{"formula": "orthorhombic Ag2Ca", "sg": "Cmcm", "xc": "DFT-r2SCAN", "minimum Ag–Ag interatomic distance [Å]": 2.85, "minimum Ca–Ag interatomic distance [Å]": 3.01}
{"formula": "hexagonal AuSrSb", "sg": "P-6m2", "xc": "r2SCAN+rVV10", "minimum Au–Sb interatomic distance [Å]": 2.69, "minimum Sr–Sb interatomic distance [Å]": 3.50}
{"formula": "monoclinic NbSrCsO4", "sg": "P21/m", "xc": "DFT-r2SCAN", "minimum Nb–O interatomic distance [Å]": 1.83, "minimum Sr–O interatomic distance [Å]": 2.46, "minimum Cs–O interatomic distance [Å]": 2.93}
{"formula": "NiRh2Ir2", "sg": "Immm", "xc": "DFT-r2SCAN", "minimum Ir–Ir interatomic distance [Å]": 2.56, "minimum Ni–Rh interatomic distance [Å]": 2.62}
{"formula": "orthorhombic In3AuLa2", "sg": "Pmm2", "xc": "DFT-r2SCAN", "minimum Au–In interatomic distance [Å]": 2.79, "minimum In–In interatomic distance [Å]": 2.87, "minimum La–Au interatomic distance [Å]": 3.35, "minimum La–In interatomic distance [Å]": 3.35}
{"formula": "DyRu3B2", "sg": "P6/mmm", "xc": "DFT-r2SCAN", "minimum Ru–B interatomic distance [Å]": 2.18, "minimum Dy–Dy interatomic distance [Å]": 3.02}
{"formula": "orthorhombic W6Ta5Ti", "sg": "Immm", "xc": "DFT-r2SCAN", "minimum Ta–W interatomic distance [Å]": 2.77, "minimum Ti–W interatomic distance [Å]": 2.78}
{"formula": "cubic VHfBa2S6", "sg": "Fm-3m", "xc": "DFT-r2SCAN", "minimum V–S interatomic distance [Å]": 2.37, "minimum Hf–S interatomic distance [Å]": 2.49, "minimum Ba–S interatomic distance [Å]": 3.44}